crystal  space group  method  result
Ba2HfSnO6  Fm-3m  HSE  theoretical band gap 5.96 eV
Nb2Fe3Si  P63/mmc  r²SCAN  magnetic moment 0.00 Bohr magnetons per atom